DFT results

* ZnInGaTe2Se2 in C2: rSCAN (remark: doubtful: it includes the strain energy of another functional's geometry) energy of formation -0.60 eV/atom
* orthorhombic Ca6PdSb2Au3 in No. 71: AM05 calculated band gap 0.00 eV
* delafossite CoPtO2: vdW-DF2 lowest optical phonon at the zone centre (negative if imaginary) 148.5 cm⁻¹
* YCoC in P42/mmc: DFT-HSE06 calculated band gap 0.00 eV; vs measured: band gap = 0 eV (a metal, no gap)
* Ta2MoWC3 in R3m: PET-OMat-S (machine-learned potential) lowest optical phonon at the zone centre (negative if imaginary) 48.46 cm⁻¹
* trigonal AlIn2AsSb2 in No. 156: DFT-r2SCAN volume 30.9 Å³/atom
* monoclinic TeSe2 in No. 5: DFT-r2SCAN calculated smallest direct gap 0.872 eV
* YNi4Ga in Cmmm: DFT-r2SCAN volume 13.8 Å³/atom